Crystal & Space group & System & Functional & Remark & Basal-plane Drude plasma energy ħω_p [eV] \\
\hline
ZrTi2C3 & #139 & on the lattice of Ti2VC3 & r2SCAN meta-GGA & doubtful & 3.084 \\